Simulation summary

Task: estimate the transition-state theory on optB88-vdW//r²SCAN+rVV10 result for the reaction Ru(EtCp)2 → C14H17Ru* + H* (by C-H scission; Ru(EtCp)2 = bis(ethylcyclopentadienyl)ruthenium) at a full inhibitor layer of bis(dimethylamino)dimethylsilane (bound by SiMe2(NMe2)2 → SiC6H17N2* + ½ H2; 2.0 per nm²) on bare Mo(110) (1.54 nm² cell, gas at 10 Pa) (remark: not checked against measurements; an unconfirmed saddle; the inhibitors move aside, over an unknown barrier; with estimated vibrations).
Answer: Arrhenius Ea of the reaction from the adsorbed state at 250 °C 0.88 eV, log10 k_fwd (k_fwd in s⁻¹, adsorbed reactant) at 250 °C 4.4, log10 of the rate constant of the reverse reaction in s⁻¹ at 250 °C 2.2 and base-10 logarithm of the reactive sticking coefficient, 250 °C -5.3

Q: What does scalar-relativistic r²SCAN give for an isolated system of two neutral xenon atoms (lowest-lying state found, unrestricted orbitals)?
A: The ⟨S²⟩ at 0.35 Å is 2.00, the ⟨S²⟩ at 0.4 Å is 2.01, the ⟨S²⟩ at 0.45 Å is 2.00, the ⟨S²⟩ at 0.5 Å is 2.00, the ⟨S²⟩ at 0.6 Å is 3.01 and the ⟨S²⟩ at 0.7 Å is 0.00.

Task: estimate the scalar-relativistic r²SCAN result for an isolated neutral Rb–Ir atom pair (lowest-lying state found, unrestricted orbitals).
Answer: twice the total spin projection (2S_z) at 0.35 Å 4, twice the total spin projection (2S_z) at 0.4 Å 2, twice the total spin projection (2S_z) at 0.45 Å 0.00, twice the total spin projection (2S_z) at 0.5 Å 0.00, twice the total spin projection (2S_z) at 0.6 Å 0.00 and twice the total spin projection (2S_z) at 0.7 Å 0.00

Q: What does r²SCAN-D4/SMD//B3LYP-D4 with no outer waters give for the conversion of [Zr(C3H2O4)(OH)2(H2O)3] to [Zr(C3H2O4)2(H2O)4] in water with uptake of C3H4O4 and release of H2O (ligand, in any protonation state: malonate) (remark: not checked against measurements, and ωB97M-V/SMD's mean absolute error on binding constants is 8.1 log units)?
A: The log_10 K (25 °C) is 5.0.

Q: What does HSE06 on r²SCAN geometries give for a Ga atom (neighbours O at 1.84, 1.93, 1.93 and 1.95 Å; nearest metal Ga at 3.03 Å; 1.9 Å from the defect) at an O vacancy (charge +1; the missing O was bonded to 1 In and 2 Ga; nearest metals In at 1.9 Å, Ga at 1.9 Å, Ga at 2.3 Å, Ga at 3.1 Å and Ga at 3.7 Å) in amorphous indium gallium oxide with an atomic In:Ga ratio of 1:2 (remark: a learned potential made the glass; this form is never the stable one in HSE06)?
A: The l = 0 component of the spin population in the atom's PAW augmentation sphere is 0.045 electrons, the p-orbital spin population in the atom's PAW sphere is 0.048 electrons and the d contribution to the atomic spin moment inside the PAW sphere is 0.012 electrons.

Task: estimate the HSE06 on r²SCAN geometries result for a Zn atom (neighbours O at 1.94, 1.97 and 1.98 Å; H at 1.62 Å; nearest metal Ga at 2.91 Å; 1.62 Å from the defect) at interstitial H (charge -1; as H on metal; nearest metals Zn at 1.6 Å, Ga at 1.7 Å, Zn at 3.0 Å, Zn at 3.2 Å and Ga at 3.3 Å) in amorphous InGaZnO4 (remark: such values missed their lab check; a learned potential made the glass; usually not the lowest form at this charge).
Answer: C_Q (e²qQ/h) of ⁶⁷Zn -13.6 MHz and quadrupolar asymmetry parameter ηQ 0.81

Q: What does rev-vdW-DF2 give for CH2CHCCH adsorbed on Ru(10-11) (remark: this method missed its lab check on binding energies)?
A: The harmonic-oscillator adsorption free energy at 10 Pa, 200 °C is -2.85 eV, the harmonic-oscillator adsorption free energy at 10 Pa, 300 °C is -2.55 eV and the harmonic-oscillator adsorption free energy at 10 Pa, 400 °C is -2.25 eV.

Task: estimate the DFT-PBEsol result for TiP-type ZrP (crystal structure from r2SCAN).
Answer: product of bulk resistivity and electron mean free path for current along a, with constant mean free path 22.8 ×10⁻¹⁶ Ω m², c-axis ρ₀λ figure of merit in the constant-mean-free-path approximation 37.3 ×10⁻¹⁶ Ω m² and resistivity times electron mean free path (same λ for all states, from the directional mean of the conductivity) 26.2 ×10⁻¹⁶ Ω m²

Task: estimate the rev-vdW-DF2 result for H2O on the clean Ti-terminated TiN(111) surface (intact molecule, surface coverage 1.08 nm^-2) (remark: at best metastable, as a reacted form is lower in r2SCAN+rVV10).
Answer: length of the shortest adsorbate-to-surface O-Ti bond 2.20 Å

Task: estimate the RPBE//rev-vdW-DF2 result for CHNH2(ads) → CHNH(ads) + H(ads) on Si-terminated NiSi2(111).
Answer: forward activation barrier from the adsorbed reactant 0.74 eV

Task: estimate the DFT (r2SCAN) result for an ordered alloy with phosphorus at a site fraction x = 1/4 on the arsenic sublattice of GaAs (F-43m, No. 216) (charge-neutral Ga4As3P cell with P-43m symmetry, under [111] uniaxial tensile stress, remaining stresses zero).
Answer: min. Ga-P distance at max. stress (neighbors defined at zero strain) 2.4 Å, largest separation of initially neighbouring gallium and phosphorus atoms at the highest stress reached 2.76 Å, min. Ga-As distance at max. stress (neighbors defined at zero strain) 2.46 Å and largest separation of initially neighbouring gallium and arsenic atoms at the highest stress reached 2.79 Å

Q: What does r²SCAN+rVV10 give for wurtzite ZnO(10-10) (initially clean) at a coverage of 8.9 HCl/nm² (A = 1.34 nm² per surface cell) (remark: a rebuilt layer, which a real surface needn't reach; from a provisional projection)?
A: The bond-averaged H-O ICOHP for added H atoms with O coordination number 1 is -9.25 eV and the ICOBI-derived mean bond order of H–O bonds formed by added H having 1 O in the first coordination shell is 0.75.

Q: What does RPBE on rescaled r²SCAN geometries give for an unsupported (111) film with a thickness of 0.66 nm, made of Rh (Fm-3m, No. 225) (3 atomic layers thick, top surface covered by an ordered nitrogen overlayer at 8 atoms nm⁻²) (remark: functionals differ widely on its moments)?
A: The density of states at the Fermi energy per conductor atom is 1.74 states/(eV atom).

Task: estimate the DFT-PBEsol result for antipolar orthorhombic (Pbca) ZrO2 with Ti on 6.25% of the cation sites (clamped to the polar phase's (001) plane at -3% biaxial strain, in its own lowest orientation, one quasi-random Zr30Ti2O64 cell) (remark: not checked against measurements).
Answer: film energy relative to the polar orthorhombic phase (Pca2_1) film -76.6 meV per formula unit

Q: What does HSE06 on r²SCAN+rVV10 geometries give for polar o-phase ZrO2 with Ce on 6.25% of cation sites, the dopants occupying neighbouring cation planes one after another, perpendicular to the Pca2_1 c axis (Zr30Ce2O64 supercell, cell shape and volume relaxed to zero stress) (remark: not checked against measurements)?
A: The calculated bandgap (counting any defect levels) is 4.0 eV.

Q: What does ωB97M-V//ωB97X-D3(BJ) give for gaseous MoO2Cl(NH2) (name: amidochlorodioxomolybdenum)?
A: The cation relaxation energy (E_relaxed − E_neutral geometry) is -0.55 eV.

Task: estimate the ωB97M-V//ωB97X-D3(BJ) result for gaseous Se(vinyl)Cl (name: chloro(vinyl)selenium) (remark: not checked against measurements; spin-contaminated).
Answer: anion vertical electron detachment energy (VEDE) 3.12 eV

Task: estimate the r²SCAN+rVV10 result for the removal of one surface atom as SiCl(g) on Cl-passivated Si0.5Ge0.5(100)-2×1 (1 Cl/dimer atom) at an added O coverage of 19.6 atoms nm⁻² (A = 1.23 nm² per surface cell) (remark: not checked against measurements; a rebuilt layer, which a real surface needn't reach; an upper bound; one random arrangement of the alloy).
Answer: E_removal (easiest site found, any ligands from the surface) 13.13 eV

Q: What does r²SCAN+rVV10 give for the reaction Hf-O-H* + Sn(NMe2)4 → Hf-O-Sn(NMe2)3* + HNMe2 (next cycle's ligand exchange; following O-H* + HfCl4 → O-HfCl3* + HCl and then O-HfCl3* + H2O → O-HfCl2(OH)* + HCl and then O-HfCl2(OH)* + H2O → O-HfCl(OH)2* + HCl and then O-HfCl(OH)2* + H2O → O-Hf(OH)3* + HCl; the grafted Hf is bonded to one O and one OH of the surface) on hydroxylated α-cristobalite SiO2(101) with 4.9 single silanols per nm² (lateral cell area of 1.63 nm²) (remark: this method missed its lab check on barriers)?
A: The transition-state energy relative to the adsorbed state is 0.04 eV, the ΔETS with reactants at infinite separation as reference is -1.63 eV, the Eb,rev referenced to the adsorbed products is 0.80 eV and the overall activation energy, largest rise from any state to a later one, with desorption included is 1.25 eV.

Q: What does ωB97M-V//ωB97X-D3(BJ) give for bond cleavage in isolated SiH(CF3)⁻ giving SiH + CF3⁻ (remark: not checked against measurements)?
A: The dissociation energy at 0 K is 2.95 eV.

Task: estimate the r²SCAN on r²SCAN+rVV10 geometries result for a surface Ir atom (bonded to 9 Ir, and to C of the adsorbate; 1.1 Å below the adsorbate-free surface's top heavy atom) beside intact adsorbed Ru(EtCp)2 on Ir(111)-(2×2) with 0.25 ML of O in fcc sites (θ = 0.98 nm⁻²) (remark: partly dissociated, with a bond stretched by over 18%).
Answer: Bader charge on Ir in the ground state 0.07 e and Bader charge on core-ionised Ir, counting the hole's positive charge -0.10 e

Task: estimate the ωB97M-V//ωB97X-D3(BJ) result for the gas-phase dissociative ionization e⁻ + Si(OMe)3(OtBu) → Si(OMe)3 + OtBu⁺ (rearranged) + 2 e⁻ (remark: not checked against measurements).
Answer: thermochemical reaction threshold ΔE(0 K) 11.32 eV

Task: estimate the r²SCAN+rVV10 result for the reaction N-H* + AlEt3 → N-AlEt2* + C2H6 (first ligand exchange) on AlN(10-10) with full NH2 coverage of the surface Al sites and full H coverage of the surface N sites (one per site) (lateral cell area of 0.93 nm²).
Answer: TS distance between the H and C atoms that become bonded 1.56 Å, TS distance between the Al and N atoms that become bonded 2.01 Å, TS bond length of the N–H bond that is cleaved 1.18 Å, TS bond length of the Al–C bond that is cleaved 2.32 Å and νi(TS), lower bound 885 1/cm

Q: What does rev-vdW-DF2 give for Ti(CH3C(CH2)CH3)(CH3)Cl2 adsorbed on Al-terminated γ-TiAl(110) (remark: some starts fell apart, so it may be short-lived)?
A: The maximum Ti-Cl bond length within the adsorbate is 2.50 Å.

Q: What does hybrid DFT (HSE06) give for interstitial H in zinc-blende GaP (F-43m) (charge 0, spin 1/2, about C3v symmetry, nucleus: P with 4 Ga at 2.35 to 2.36 Å, 4.52 Å from the atom with the most spin, mean of 6 alike) (remark: this charge is never the stable one; the isotropic part lacks core polarization)?
A: The ³¹P Fermi contact hyperfine constant is 12.1 MHz and the ³¹P anisotropic hyperfine coupling constant b (A∥ = a + 2b) is 2.07 MHz.

Task: estimate the DFT (r2SCAN) result for Rh on Ta's site in amorphous Ta36Si14N50 (mean over sites) (remark: not checked against measurements; a learned potential made the glass; only 1 site gave a value).
Answer: substitutional formation energy referenced to bulk Rh and bulk Ta 1.09 eV

Task: estimate the r²SCAN+rVV10 result for an unsupported (010) nanosheet comprising 6 cationic layers of orthorhombic Pca21-HfO2 (c as the polar axis, biaxial strain of -3%, no adsorbates) (remark: not checked against measurements).
Answer: polar displacement at the film centre normalised to bulk, projected on the bulk polarisation direction 88 %, in-plane cation–anion polar displacement magnitude δ∥ at the film center 0.282 Å and abs. OOP polar displacement, cations vs. anions, film center 0.000 Å

Q: What does scalar-relativistic MP2 give for an isolated neutral Ne–Lu atom pair (lowest-lying state found, unrestricted orbitals) (remark: less sure, as one determinant describes the pair poorly; unlike r2SCAN's)?
A: The twice the total spin projection (2S_z) at 0.9 Å is 3.

Q: What does ωB97M-V//PBE0-D3(BJ) give for the gas-phase reaction InF3(SMe2) → InF3 + Me2S (remark: this method missed its lab check)?
A: The bond dissociation energy at 298 K (as an enthalpy) is 123.7 kJ/mol, the ΔG (298 K, 1 bar) is 82 kJ/mol, the ΔG (500 K, 1 bar) is 52 kJ/mol and the ΔG (700 K, 1 bar) is 23 kJ/mol.

Task: estimate the hybrid DFT (HSE06) result for Cl on O's site in amorphous In-Ga oxide (In:Ga = 1:1) (mean over sites) (remark: a learned potential made the glass; not checked against measurements; some of its traps are shallow in r2SCAN, and may ionise in a larger cell).
Answer: (+1/-1) level's depth below the conduction band minimum -0.76 eV

Task: estimate the DD-PBE0 result for fluorine interstitial defect in a-In-Zn-O, In/Zn = 2/1 (fluoride site in the -1 state, F–cation distances 1.99 Å (Zn), 2.17 Å (Zn), 2.55 Å (In), EF at the CB edge, w.r.t. ½F2) (remark: a learned potential made the glass; not checked against measurements; one site in one model).
Answer: formation energy in charge state -1 -3.14 eV

Q: What does rev-vdW-DF2 give for single W atom on freestanding monolayer 1H-TaS2 with a V_Ta defect (adsorption configuration, supercell of 47 atoms excluding the adatom)?
A: The vacuum level on the atom's side minus Fermi level is 6.09 eV.